wurtzite GaN with Zn on 6.25% of the cation sites and compensating vacancies on 2.08% of the N sites, stress-free, one quasi-random Ga45Zn3N47 cell, uniform polarization reversal through the layered hexagonal structure
functional: r2SCAN+rVV10
remark: not checked against measurements
polarization reversal barrier: 441.5 meV per formula unit
end-point energy difference of the switching path (final minus initial) at fixed dopant arrangement: 11.3 meV per formula unit